[revPBE] epsilon-tantalum mononitride (P-62m, No. 189): DOS within ~0.2 eV of EF = 0.091 states/eV per atom
[r2SCAN] (11-20)-oriented Al5AsN2P2 surface (R3m, No. 160), 3.6 Å thin film: calculated Eg = 2.2 eV
[Stillinger-Weber (force field)] ordered Cd0.75Hg0.25Se0.25Te0.75 (Cm, No. 8): bulk modulus K = 45 GPa
[RPBE] Ni3PdSi4 (Pm, No. 6): calculated Eg = 0.0 eV